Computed values

rhombohedral Bi4Te5S [R-3m]; HSE06; theoretical bandgap 0.70 eV